r²SCAN gives Ga₂ZnRu₄Fe [P4/mmm] a modulus of rigidity of 105 GPa, an elastic modulus (E) of 272 GPa, a Poisson ratio of 0.30, a density ρ of 10.4 g/cm³, a bulk modulus (K) of 226 GPa and an elastic anisotropy (universal index) of 0.76.
r2SCAN+U gives NiNb₃P₆O₂₄ [P1] a modulus of rigidity of 31.1 GPa, an elastic modulus (E) of 78.6 GPa, a Poisson ratio of 0.27, a density ρ of 3.22 g/cm³, a bulk modulus (K) of 55.3 GPa and an elastic anisotropy (universal index) of 2.1.
r2SCAN+U predicts that Fe₄CoMgO₈ [R3m] has a modulus of rigidity of 76.2 GPa, an elastic modulus (E) of 201 GPa, a Poisson ratio of 0.32, a density ρ of 4.85 g/cm³, a bulk modulus (K) of 182 GPa and an elastic anisotropy (universal index) of 0.38.
In the lab, SrMgF4 (Cmcm) shows a density of 3.9 g/cm³ (X-ray density, X-ray powder diffraction). r²SCAN predicts that strontium magnesium fluoride [Cmc2₁] has a modulus of rigidity of 35.5 GPa, an elastic modulus (E) of 91.9 GPa, a Poisson ratio of 0.29, a density ρ of 3.92 g/cm³, a bulk modulus (K) of 70.4 GPa and an elastic anisotropy (universal index) of 0.91.
r²SCAN gives Zr₃Hf₃ScN₈ [R-3m] a modulus of rigidity of 177 GPa, an elastic modulus (E) of 429 GPa, a Poisson ratio of 0.21, a density ρ of 8.73 g/cm³, a bulk modulus (K) of 246 GPa and an elastic anisotropy (universal index) of 0.08.
r²SCAN gives Cr₄AsP₃ [Pmm2] a modulus of rigidity of 71.6 GPa, an elastic modulus (E) of 176 GPa, a Poisson ratio of 0.23, a density ρ of 5.19 g/cm³, a bulk modulus (K) of 105 GPa and an elastic anisotropy (universal index) of 1.3.
r²SCAN gives Hf3Zr3GaSb2 [P-62m] a modulus of rigidity of 67.3 GPa, an elastic modulus (E) of 171 GPa, a Poisson ratio of 0.27, a density ρ of 9.62 g/cm³, a bulk modulus (K) of 122 GPa and an elastic anisotropy (universal index) of 0.16.
r²SCAN predicts that TiCo3Ga2 [P-3m1] has a modulus of rigidity of 102 GPa, an elastic modulus (E) of 256 GPa, a Poisson ratio of 0.26, a density ρ of 8.33 g/cm³, a bulk modulus (K) of 176 GPa and an elastic anisotropy (universal index) of 0.32.
r2SCAN+rVV10 predicts that BaGeP₂ [I-42d] has a modulus of rigidity of 26.8 GPa, an elastic modulus (E) of 68.9 GPa, a Poisson ratio of 0.29, a density ρ of 4.42 g/cm³, a bulk modulus (K) of 49.1 GPa and an elastic anisotropy (universal index) of 0.44.
r²SCAN predicts that Mg2In9Sn [P4/mmm] has a modulus of rigidity of 8.1 GPa, an elastic modulus (E) of 22.8 GPa, a Poisson ratio of 0.42, a density ρ of 6.62 g/cm³, a bulk modulus (K) of 44.9 GPa and an elastic anisotropy (universal index) of 0.40.
r²SCAN gives AlGaHf₄N₂ [P-6m2] a modulus of rigidity of 115 GPa, an elastic modulus (E) of 281 GPa, a Poisson ratio of 0.22, a density ρ of 11.2 g/cm³, a bulk modulus (K) of 169 GPa and an elastic anisotropy (universal index) of 0.09.
r²SCAN predicts that Hf5Fe4Zn [P4/mmm] has a modulus of rigidity of 70.9 GPa, an elastic modulus (E) of 182 GPa, a Poisson ratio of 0.28, a density ρ of 12.3 g/cm³, a bulk modulus (K) of 141 GPa and an elastic anisotropy (universal index) of 0.07.
r²SCAN gives NdPd3S4 [Pm-3n] a modulus of rigidity of 34.0 GPa, an elastic modulus (E) of 92.7 GPa, a Poisson ratio of 0.36, a density ρ of 6.43 g/cm³, a bulk modulus (K) of 112 GPa and an elastic anisotropy (universal index) of 0.00.
r²SCAN gives Ni₆Tm₃Si₂ [Im-3m] a modulus of rigidity of 80.2 GPa, an elastic modulus (E) of 201 GPa, a Poisson ratio of 0.26, a density ρ of 9.47 g/cm³, a bulk modulus (K) of 137 GPa and an elastic anisotropy (universal index) of 0.24.
r²SCAN predicts that LaGaC [C2/m] has a modulus of rigidity of 48.8 GPa, an elastic modulus (E) of 121 GPa, a Poisson ratio of 0.24, a density ρ of 5.97 g/cm³, a bulk modulus (K) of 75.3 GPa and an elastic anisotropy (universal index) of 0.56.
r²SCAN predicts that Pt₁₀Mg₅Si₁₆ [F-43m] has a modulus of rigidity of 69.4 GPa, an elastic modulus (E) of 179 GPa, a Poisson ratio of 0.29, a density ρ of 8.36 g/cm³, a bulk modulus (K) of 142 GPa and an elastic anisotropy (universal index) of 0.03.
r²SCAN gives Ti45Se16 [C2/m] a modulus of rigidity of 69.8 GPa, an elastic modulus (E) of 177 GPa, a Poisson ratio of 0.27, a density ρ of 5.65 g/cm³, a bulk modulus (K) of 128 GPa and an elastic anisotropy (universal index) of 0.20.
r2SCAN+rVV10 predicts that C16H12CoN2O6 [P21/c] has a modulus of rigidity of 9.3 GPa, an elastic modulus (E) of 24.7 GPa, a Poisson ratio of 0.32, a density ρ of 1.78 g/cm³, a bulk modulus (K) of 19.4 GPa and an elastic anisotropy (universal index) of 2.4.
r²SCAN predicts that Ga₂InIr₂NiZr₃ [Amm2] has a modulus of rigidity of 63.0 GPa, an elastic modulus (E) of 167 GPa, a Poisson ratio of 0.33, a density ρ of 10.4 g/cm³, a bulk modulus (K) of 159 GPa and an elastic anisotropy (universal index) of 2.3.
r2SCAN+rVV10 gives Rb₅Te₃ [I4/m] a modulus of rigidity of 9.5 GPa, an elastic modulus (E) of 23.8 GPa, a Poisson ratio of 0.26, a density ρ of 4.03 g/cm³, a bulk modulus (K) of 16.2 GPa and an elastic anisotropy (universal index) of 0.11.
r²SCAN predicts that CoTiGe₂ [Pbam] has a modulus of rigidity of 85.7 GPa, an elastic modulus (E) of 217 GPa, a Poisson ratio of 0.27, a density ρ of 7.55 g/cm³, a bulk modulus (K) of 152 GPa and an elastic anisotropy (universal index) of 0.10.
r²SCAN gives SnHgCu₂TeS₃ [Cm] a modulus of rigidity of 22.8 GPa, an elastic modulus (E) of 61.0 GPa, a Poisson ratio of 0.34, a density ρ of 5.95 g/cm³, a bulk modulus (K) of 63.3 GPa and an elastic anisotropy (universal index) of 0.85.
r²SCAN gives MnZnCu₂S₄ [I-42m] a modulus of rigidity of 21.3 GPa, an elastic modulus (E) of 58.5 GPa, a Poisson ratio of 0.37, a density ρ of 4.20 g/cm³, a bulk modulus (K) of 75.8 GPa and an elastic anisotropy (universal index) of 1.4.
r²SCAN gives CuYCa₂ [P4mm] a modulus of rigidity of 18.9 GPa, an elastic modulus (E) of 47.2 GPa, a Poisson ratio of 0.25, a density ρ of 3.17 g/cm³, a bulk modulus (K) of 31.4 GPa and an elastic anisotropy (universal index) of 0.34.